{"formula": "CsCl-type CaPd", "sg": "Pm-3m", "xc": "r2SCAN meta-GGA", "formation energy [eV atom⁻¹]": -0.66}